Simulation summary

Cs3Rb3MgCl8 (space group R-3m, No. 166) | r2SCAN | r2SCAN gap without the coupling 5.06 eV
BaAg2O2 (space group I41/amd, No. 141) | r2SCAN | electrons per atom (filled shells, Ag 4d) 9.7 | band centre from the valence band top (filled shells, Ag 4d) -3.27 eV | electrons per atom (filled shells, Ba 5p) 5.9 | band centre from the valence band top (filled shells, Ba 5p) -11.65 eV | electrons per atom (filled shells, O 2p) 5.2 | band centre from the valence band top (filled shells, O 2p) -2.48 eV